Simulation summary

DFT (PBEsol) predicts that MgScSe2I [I-4m2] has a formation energy of -1.22 eV per atom.

In experiments on As (phase not stated), the Debye temperature is 282 K (calorimetric, near 0 K, from T^3 law). r2SCAN meta-GGA predicts that bcc arsenic has an elastic constant C44 of 27.54 GPa, a Poisson's ratio (Hill average) of 0.341, a longitudinal speed of sound in a polycrystal of 4.429 km/s, a transverse speed of sound in a polycrystal of 2.175 km/s and an elastic Debye temperature of 273.9 K.